Computed values

| compound | system | method | remark | ΔE_S = E(S*) − E(*) − [E(H2S, gas) − E(H2, gas)] [eV] |
|---|---|---|---|---|
| atomic S on the Si-terminated C54-TiSi2(111) surface | axes a < b < c, 1.5 S atoms/nm², most stable site | BEEF-vdW on rescaled rev-vdW-DF2 geometries | the same calculation in rev-vdW-DF2 missed its lab check on pure metals; the clean surface is partly reconstructed | -1.23 |